Computed values

HSEsol run on Ga4AlP5 (R3m), (11-20) surface, 3.8 Å film finished: electron affinity χ = 3.54 eV